First-principles data

compound	symmetry	system	method	remark	result
TaW	-	(010) film, about 9 Å thick ({110} on the underlying cubic axes)	GGA-PBE	-	electronic density of states near the Fermi level (within about 0.2 eV) 0.794 states/eV per atom
B19 MoIr	Pmma	-	GGA-PBEsol	-	electronic density of states near the Fermi level (within about 0.2 eV) 0.674 states/eV per atom; average Fermi velocity 5.732 10⁵ m/s
Co2MoB4	No. 71	(001) facet, 12.4 Å slab	GGA-PBEsol	-	electronic density of states near the Fermi level (within about 0.2 eV) 0.400 states/eV per atom
W	-	-	PW91	-	electronic density of states near the Fermi level (within about 0.2 eV) 0.457 states/eV per atom; average Fermi velocity 8.291 10⁵ m/s
CuAg2	-	(0001)-oriented film, t_film ≈ 13 Å, surface ∥ parent {111}_cubic, outermost Ag → Cd	LDA	-	electronic density of states near the Fermi level (within about 0.2 eV) 0.298 states/eV per atom
MgCaSi	-	(010)-oriented film, approx. thickness 9 Å, Pb instead of the outermost Mg	WC	-	electronic density of states near the Fermi level (within about 0.2 eV) 0.202 states/eV per atom
NbSSe	R3m	sheet, 4 layers	vdW-DF	-	electronic density of states near the Fermi level (within about 0.2 eV) 0.906 states/eV per atom
TiVCN	P4/mmm	-	WC	-	electronic density of states near the Fermi level (within about 0.2 eV) 0.524 states/eV per atom; average Fermi velocity 4.786 10⁵ m/s
Pt2Mo-type Ni2V	No. 71	-	WC	-	electronic density of states near the Fermi level (within about 0.2 eV) 0.848 states/eV per atom; average Fermi velocity 3.501 10⁵ m/s
GaIn2S4	No. 156	-	r2SCAN+D4	-	electronic density of states near the Fermi level (within about 0.2 eV) 0.421 states/eV per atom
ordered Zr1.5Ti0.5N	No. 38	(010) facet, 11.5 Å slab	GGA-PBEsol	-	electronic density of states near the Fermi level (within about 0.2 eV) 0.829 states/eV per atom
ordered WSi1.5Ge0.5	No. 38	(010) facet, 9.2 Å slab	GGA-PBE	doubtful	electronic density of states near the Fermi level (within about 0.2 eV) 0.509 states/eV per atom
PdNiGe	P4/nmm	(001) surface, 6.3 Å film	GGA-PBE	-	electronic density of states near the Fermi level (within about 0.2 eV) 0.131 states/eV per atom
NiCoB2	No. 38	-	GGA-PBE	-	electronic density of states near the Fermi level (within about 0.2 eV) 0.516 states/eV per atom; average Fermi velocity 3.348 10⁵ m/s
WTa2CN2	No. 38	(010) facet, 13.2 Å slab	r²SCAN	-	electronic density of states near the Fermi level (within about 0.2 eV) 0.316 states/eV per atom
TiW	P21/m	(100) surface, 8.2 Å film	GGA-PBE	-	electronic density of states near the Fermi level (within about 0.2 eV) 1.261 states/eV per atom
In	No. 194	(0001) facet, 8.3 Å slab	PBEsol+D3(BJ)	-	electronic density of states near the Fermi level (within about 0.2 eV) 0.470 states/eV per atom
IrTiO4	No. 65	-	GGA-PBE	-	electronic density of states near the Fermi level (within about 0.2 eV) 0.392 states/eV per atom; Hill shear modulus 97.07 GPa; E_Hill 257.5 GPa
Co2BaAs2	No. 139	-	GGA-PBEsol	-	electronic density of states near the Fermi level (within about 0.2 eV) 0.937 states/eV per atom; maximum local spin moment 0.032 μB; degree of spin polarisation around E_F 11.94 %
B2 RuZr	Pm-3m	(110) surface, 13.7 Å film	GGA-PBE	-	electronic density of states near the Fermi level (within about 0.2 eV) 0.618 states/eV per atom
ZrTiN2	Pmmn	(010) surface, 8.8 Å film	WC	-	electronic density of states near the Fermi level (within about 0.2 eV) 0.420 states/eV per atom
Hf3C2N	-	(001) film, about 14 Å thick, with Si for the outermost C	GGA-PBEsol	-	electronic density of states near the Fermi level (within about 0.2 eV) 0.541 states/eV per atom
ordered BiTe0.5Se0.5	No. 166	(11-20) facet, 9.4 Å slab	PBEsol+D3	-	electronic density of states near the Fermi level (within about 0.2 eV) 0.536 states/eV per atom
ordered Hf0.5Ti0.5Si	No. 11	(110) facet, 6.0 Å slab	PW91	-	electronic density of states near the Fermi level (within about 0.2 eV) 0.761 states/eV per atom